First-principles data

Compound, Symmetry, Method, Remark, Result
KNaI₂, R3̄m, DFT-PBEsol, -, single-crystal elastic constant C13 11.43 GPa; single-crystal elastic constant C33 22.62 GPa; single-crystal elastic constant C44 10.84 GPa; VRH Poisson's ratio 0.284; polycrystalline longitudinal sound velocity 2.646 km s⁻¹; S-wave velocity of the polycrystalline material 1.453 km s⁻¹
GeSi₁₃, R3m, GFN1-xTB (tight binding), -, single-crystal elastic constant C13 45.13 GPa; single-crystal elastic constant C33 159.1 GPa; single-crystal elastic constant C44 40.83 GPa
WMoSe₂Te₂, P6̄m2, rev-vdW-DF2, -, single-crystal elastic constant C13 11.96 GPa; single-crystal elastic constant C33 49.14 GPa; single-crystal elastic constant C44 18.60 GPa; VRH Poisson's ratio 0.199
B2NP, P3m1, DFT-PBE, -, single-crystal elastic constant C13 55.30 GPa; single-crystal elastic constant C33 643.8 GPa; single-crystal elastic constant C44 166.6 GPa; VRH Poisson's ratio 0.164; estimated Vickers hardness (empirical correlation) 27.96 GPa; polycrystalline longitudinal sound velocity 12.15 km s⁻¹
TiTaSi2, P-6m2, DFT-PBEsol, -, single-crystal elastic constant C13 126.5 GPa; single-crystal elastic constant C33 353.1 GPa; single-crystal elastic constant C44 124.2 GPa; VRH Poisson's ratio 0.327; polycrystalline longitudinal sound velocity 5.759 km s⁻¹; S-wave velocity of the polycrystalline material 2.918 km s⁻¹
Na₃Cl₂Br, P6̄m2, PBEsol+D3, -, single-crystal elastic constant C13 11.92 GPa; single-crystal elastic constant C33 54.12 GPa; single-crystal elastic constant C44 9.15 GPa; VRH Poisson's ratio 0.300; polycrystalline longitudinal sound velocity 3.894 km s⁻¹; S-wave velocity of the polycrystalline material 2.083 km s⁻¹
Hg2Zn2Se2TeS, R3m, DFT-PBE, doubtful, single-crystal elastic constant C13 30.25 GPa; single-crystal elastic constant C33 86.46 GPa; single-crystal elastic constant C44 16.25 GPa
NiSnSb₂, R3m, DFT-PBE, -, single-crystal elastic constant C13 38.31 GPa; single-crystal elastic constant C33 69.37 GPa; single-crystal elastic constant C44 4.82 GPa; VRH Poisson's ratio 0.426; polycrystalline longitudinal sound velocity 3.213 km s⁻¹; S-wave velocity of the polycrystalline material 1.155 km s⁻¹
CuNiTe₂, P3̄m1, DFT-PBE, -, single-crystal elastic constant C13 62.95 GPa; single-crystal elastic constant C33 115.8 GPa; single-crystal elastic constant C44 26.29 GPa; VRH Poisson's ratio 0.352; polycrystalline longitudinal sound velocity 3.944 km s⁻¹; S-wave velocity of the polycrystalline material 1.887 km s⁻¹
La2AuZn, P4/mmm, DFT-PBE, -, single-crystal elastic constant C13 41.85 GPa; single-crystal elastic constant C33 70.29 GPa; single-crystal elastic constant C44 24.06 GPa; VRH Poisson's ratio 0.328; polycrystalline longitudinal sound velocity 3.146 km s⁻¹; S-wave velocity of the polycrystalline material 1.592 km s⁻¹
HfNbN₂, P6̄m2, DFT-PBE, -, single-crystal elastic constant C13 145.6 GPa; single-crystal elastic constant C33 577.1 GPa; single-crystal elastic constant C44 132.8 GPa; VRH Poisson's ratio 0.260; polycrystalline longitudinal sound velocity 6.735 km s⁻¹; S-wave velocity of the polycrystalline material 3.837 km s⁻¹
Ga₄TeSe₃, P3m1, PBE+D3(BJ), -, single-crystal elastic constant C13 10.43 GPa; single-crystal elastic constant C33 38.16 GPa; single-crystal elastic constant C44 9.53 GPa
scandium tantalate (ScTaO₄), I4̄m2, DFT-PBEsol, -, single-crystal elastic constant C13 124.0 GPa; single-crystal elastic constant C33 189.0 GPa; single-crystal elastic constant C44 32.71 GPa; VRH Poisson's ratio 0.358
In₃Al₂P₅, I4̄m2, DFT-PBEsol, -, single-crystal elastic constant C13 58.95 GPa; single-crystal elastic constant C33 105.2 GPa; single-crystal elastic constant C44 47.98 GPa; VRH Poisson's ratio 0.290; estimated Vickers hardness (empirical correlation) 5.537 GPa; polycrystalline longitudinal sound velocity 5.600 km s⁻¹
WSiC₂, R3m, DFT-PBEsol, -, single-crystal elastic constant C13 125.7 GPa; single-crystal elastic constant C33 462.0 GPa; single-crystal elastic constant C44 80.24 GPa; VRH Poisson's ratio 0.289; polycrystalline longitudinal sound velocity 6.742 km s⁻¹; S-wave velocity of the polycrystalline material 3.673 km s⁻¹
InGaAlP₃, P3m1, DFT-PBE, -, single-crystal elastic constant C13 36.26 GPa; single-crystal elastic constant C33 148.3 GPa; single-crystal elastic constant C44 36.70 GPa; VRH Poisson's ratio 0.257; estimated Vickers hardness (empirical correlation) 6.270 GPa; polycrystalline longitudinal sound velocity 5.839 km s⁻¹
In₄GaP₅, R3m, DFT-PBE, -, single-crystal elastic constant C13 32.92 GPa; single-crystal elastic constant C33 123.5 GPa; single-crystal elastic constant C44 29.61 GPa
YLuSe₂F₂, R3̄m, DFT-PBE, -, single-crystal elastic constant C13 34.24 GPa; single-crystal elastic constant C33 148.1 GPa; single-crystal elastic constant C44 19.71 GPa; VRH Poisson's ratio 0.304; polycrystalline longitudinal sound velocity 4.244 km s⁻¹; S-wave velocity of the polycrystalline material 2.253 km s⁻¹
MgHgZnTe3, P3m1, DFT (r2SCAN), -, single-crystal elastic constant C13 26.70 GPa; single-crystal elastic constant C33 71.94 GPa; single-crystal elastic constant C44 13.66 GPa; VRH Poisson's ratio 0.331; polycrystalline longitudinal sound velocity 3.313 km s⁻¹; S-wave velocity of the polycrystalline material 1.667 km s⁻¹
FeCo₂Pt₃, P4/mmm, DFT-PBEsol, -, single-crystal elastic constant C13 180.3 GPa; single-crystal elastic constant C33 344.1 GPa; single-crystal elastic constant C44 141.3 GPa; highest spin moment of any atom 2.830 μB
Ni2SeTe, P4mm, DFT (LDA), -, single-crystal elastic constant C13 41.36 GPa; single-crystal elastic constant C33 93.47 GPa; single-crystal elastic constant C44 34.07 GPa; VRH Poisson's ratio 0.282
ScHfRu₂, P4/mmm, DFT-PBE, -, single-crystal elastic constant C13 92.28 GPa; single-crystal elastic constant C33 310.0 GPa; single-crystal elastic constant C44 64.06 GPa; VRH Poisson's ratio 0.293; polycrystalline longitudinal sound velocity 5.128 km s⁻¹; S-wave velocity of the polycrystalline material 2.775 km s⁻¹
AgInAsCl, P3m1, DFT-PBEsol, -, single-crystal elastic constant C13 28.34 GPa; single-crystal elastic constant C33 64.75 GPa; single-crystal elastic constant C44 10.49 GPa; VRH Poisson's ratio 0.348
Ru₃Cu, P6̄m2, DFT-PBE, -, single-crystal elastic constant C13 135.4 GPa; single-crystal elastic constant C33 419.7 GPa; single-crystal elastic constant C44 85.30 GPa; VRH Poisson's ratio 0.285; polycrystalline longitudinal sound velocity 6.063 km s⁻¹; S-wave velocity of the polycrystalline material 3.323 km s⁻¹